First-principles data

## low-density a-InGaZnO4 (ρ = 5.24 g/cm³), Zn atom (bonded to 4 O; 4.00 Å from the defect) at an O vacancy (charge 0; the missing O was bonded to 1 In, 1 Ga and 1 Zn; nearest metals Zn at 1.6 Å, Ga at 1.8 Å, In at 2.5 Å, Zn at 2.6 Å and In at 3.1 Å)
DFT (r2SCAN) results
remark: not checked against measurements; a learned potential made the glass; with the core hole its sign may differ
Zn 1s binding energy shift without final-state effects, relative to the Zn average in the defect-free film: 0.11 eV
Zn 1s binding energy shift without final-state effects, relative to the same atom in the absence of the defect: -0.41 eV